Q: What does r²SCAN give for tetragonal intermetallic Zr5Co4Pt [P4/mmm]?
A: The field gradient Vzz (Pt) is -15.0 ×10²¹ V/m² and the field gradient's asymmetry (Pt) is 0.00.

Q: What does r²SCAN give for Y3Ir2AuIn3 [P-62m]?
A: The field gradient Vzz (Ir) is 34.1 ×10²¹ V/m², the field gradient's asymmetry (Ir) is 0.00, the quadrupole coupling size (Ir) is 674 MHz and the highest NQR line (Ir) is 337 MHz.

Task: estimate the r²SCAN result for orthorhombic intermetallic CrRh2Ir [Ama2].
Answer: field gradient Vzz (Ir) 2.97 ×10²¹ V/m², field gradient's asymmetry (Ir) 0.74, quadrupole coupling size (Ir) 58.5 MHz and highest NQR line (Ir) 31.8 MHz

Q: What does r²SCAN give for tetragonal intermetallic TaAuAl2 [P4/mmm]?
A: The field gradient Vzz (Ta) is -1.96 ×10²¹ V/m², the field gradient's asymmetry (Ta) is 0.00, the quadrupole coupling size (Ta) is 150 MHz, the highest NQR line (Ta) is 32.1 MHz, the field gradient Vzz (Au) is 29.2 ×10²¹ V/m² and the field gradient's asymmetry (Au) is 0.00.

Q: What does r²SCAN give for tetragonal intermetallic Y4Ir [I4/m]?
A: The field gradient Vzz (Ir) is 5.69 ×10²¹ V/m², the field gradient's asymmetry (Ir) is 0.00, the quadrupole coupling size (Ir) is 112 MHz and the highest NQR line (Ir) is 56.1 MHz.

Q: What does r²SCAN give for orthorhombic Ba2IrO5 (barium iridium oxide) [Pnma]?
A: The field gradient Vzz (Ir) is -21.3 ×10²¹ V/m², the field gradient's asymmetry (Ir) is 0.02, the quadrupole coupling size (Ir) is 420 MHz and the highest NQR line (Ir) is 210 MHz.

Q: What does r²SCAN give for Y2PtSi3 [Imm2]?
A: The field gradient Vzz (Pt) is 29.5 ×10²¹ V/m² and the field gradient's asymmetry (Pt) is 0.14.

Task: estimate the r²SCAN result for La4PdPt2 [C2/m].
Answer: field gradient Vzz (Pt) -26.5 ×10²¹ V/m² and field gradient's asymmetry (Pt) 0.36

Task: estimate the r²SCAN result for LaY6Al2 [C2/m].
Answer: field gradient Vzz (La) -8.40 ×10²¹ V/m², field gradient's asymmetry (La) 0.31, quadrupole coupling size (La) 41.8 MHz, highest NQR line (La) 8.87 MHz, field gradient Vzz (Al) 0.27 ×10²¹ V/m² and field gradient's asymmetry (Al) 0.50

Task: estimate the r²SCAN result for ZrNi2Ir [Pmmn].
Answer: field gradient Vzz (Ir) -16.0 ×10²¹ V/m², field gradient's asymmetry (Ir) 0.61, quadrupole coupling size (Ir) 316 MHz and highest NQR line (Ir) 168 MHz

Q: What does r²SCAN give for YAu4Sb [F-43m]?
A: The field gradient Vzz (Au) is -24.6 ×10²¹ V/m², the field gradient's asymmetry (Au) is 0.00, the quadrupole coupling size (Au) is 326 MHz and the highest NQR line (Au) is 163 MHz.

Q: What does r²SCAN give for tetragonal intermetallic La2Ag3AuZn4 [P-4m2]?
A: The field gradient Vzz (Au) is 8.65 ×10²¹ V/m² and the field gradient's asymmetry (Au) is 0.00.

Task: estimate the r²SCAN result for trigonal ScAlIrO6 (scandium aluminum iridium oxide) [P-31c].
Answer: field gradient Vzz (Ir) 5.87 ×10²¹ V/m², field gradient's asymmetry (Ir) 0.05, quadrupole coupling size (Ir) 116 MHz and highest NQR line (Ir) 58.0 MHz

Q: What does r2SCAN+rVV10 give for KAuThSe3 [Cmcm]?
A: The field gradient Vzz (Au) is -9.44 ×10²¹ V/m² and the field gradient's asymmetry (Au) is 0.41.

Task: estimate the r²SCAN result for AmPd2Au3 [P6/mmm].
Answer: field gradient Vzz (Au) -23.7 ×10²¹ V/m² and field gradient's asymmetry (Au) 0.93

Q: What does r²SCAN give for La5In2Si2 [Cmce]?
A: The field gradient Vzz (In) is 11.5 ×10²¹ V/m², the field gradient's asymmetry (In) is 0.34, the quadrupole coupling size (In) is 214 MHz, the highest NQR line (In) is 35.4 MHz, the field gradient Vzz (Si) is 2.37 ×10²¹ V/m² and the field gradient's asymmetry (Si) is 0.02.

Q: What does r²SCAN give for SrYIrO6 [P-31c]?
A: The field gradient Vzz (Ir) is 10.2 ×10²¹ V/m², the field gradient's asymmetry (Ir) is 0.00, the quadrupole coupling size (Ir) is 201 MHz and the highest NQR line (Ir) is 100 MHz.

Q: What does r²SCAN give for PdAuGa2 [C2/m]?
A: The field gradient Vzz (Au) is -31.9 ×10²¹ V/m² and the field gradient's asymmetry (Au) is 0.72.

Task: estimate the r²SCAN result for hexagonal C2MgSc4Se [P-6m2].
Answer: field gradient Vzz (Mg) -1.30 ×10²¹ V/m², quadrupole coupling size (Mg) 6.27 MHz, highest NQR line (Mg) 1.88 MHz and field gradient Vzz (C) 0.46 ×10²¹ V/m²

Q: What does r²SCAN give for rhombohedral intermetallic YbAu3Al7 [R-3c]?
A: The field gradient Vzz (Au) is -9.11 ×10²¹ V/m², the field gradient's asymmetry (Au) is 0.20, the quadrupole coupling size (Au) is 121 MHz and the highest NQR line (Au) is 60.7 MHz.

Task: estimate the r²SCAN result for La5Pd2Au2 [Cmce].
Answer: field gradient Vzz (Au) -19.1 ×10²¹ V/m² and field gradient's asymmetry (Au) 0.66

Task: estimate the r²SCAN result for tetragonal intermetallic TaPdPtCu [I-4m2].
Answer: field gradient Vzz (Pt) -9.65 ×10²¹ V/m² and field gradient's asymmetry (Pt) 0.00

Task: estimate the r²SCAN result for orthorhombic intermetallic TaRhAu [Imm2].
Answer: field gradient Vzz (Au) -14.8 ×10²¹ V/m², field gradient's asymmetry (Au) 0.47, quadrupole coupling size (Au) 196 MHz and highest NQR line (Au) 102 MHz

Task: estimate the r²SCAN result for orthorhombic intermetallic Sr3Pt2Al9 [Immm].
Answer: field gradient Vzz (Pt) 15.2 ×10²¹ V/m² and field gradient's asymmetry (Pt) 0.28